{"compound": "V2MoCrN4", "space_group": "P-6m2", "method": "SevenNet-l3i5 (machine-learned potential)", "bulk elastic modulus [GPa]": 304}
{"compound": "Hg2Zn3S5", "space_group": "R3m", "method": "Stillinger-Weber (force field)", "bulk elastic modulus [GPa]": 87}
{"compound": "AlGaO3", "space_group": "R3m", "method": "PBEsol", "bulk elastic modulus [GPa]": 215}
{"compound": "CdAlPd4Ca4", "space_group": "Pmmm", "method": "PBEsol", "enthalpy of formation [eV atom⁻¹]": -0.67}